PW91 run on SbFeO3 (space group R3c, rhombohedral), in the ferromagnetic phase finished: theoretical bandgap energy = 0.0 eV
PBE run on MoCr3O8 (space group Cmmm, orthorhombic), under 3 GPa finished: largest O–ligand distance in the first coordination shell = 1.974 Å, volumetric strain = -1.357 %
SevenNet-0 (machine-learned potential) run on HfW3Mo2N6 (space group C2/m) finished: K0 = 369 GPa
PBE0 run on YScO3 (space group R-3, rhombohedral) finished: theoretical direct band gap = 7.092 eV
PBEsol run on CoFe3 (space group P4/mmm, tetragonal) finished: lowest optical-branch frequency at the BZ center (negative for an imaginary mode) = 204.9 cm^-1
r2SCAN+D3(BJ) run on beta-CuSe finished: heat of formation = -0.2 eV/atom; vs measured: formation enthalpy = -36.8 kJ/mol (β, 298 K)
PBE run on CoCuC2 (space group Amm2, orthorhombic) finished: heat of formation = 0.7 eV/atom
MACE-MPA-0 (machine-learned potential) run on CdMnTe2 (space group R3m, rhombohedral) (remark: not the ground state) finished: volume per atom = 35 Å³ per atom
LDA run on 3C-Ag finished: mean magnitude of the group velocity on the Fermi surface = 14.40 10⁵ m/s
PBEsol run on YTaAg3Ga3 (space group P-4m2, tetragonal), under biaxial strain of +1% in the (110) plane finished: volume per atom = 18 Å³ per atom
PBEsol run on GeSn4C5 (space group R3m) finished: volume per atom = 16 Å³ per atom
LDA run on Nb2WMoSe8 (space group Pmm2, orthorhombic) (remark: doubtful) finished: DOS near EF (about ±0.4 eV) = 0.491 states/eV per atom